B<sub>2</sub>NP [P3m1, #156] (+1% biaxial strain in the (11-20) plane) was studied in GFN1-xTB (tight binding) (remark: without LO-TO splitting), where its ω<sub>max</sub>(Γ) equals 914 1/cm.